* Mg2AlBiO6 (R3): HSE06 (remark: doubtful) orientationally averaged effective hole mass (harmonic average) 1.881 m_0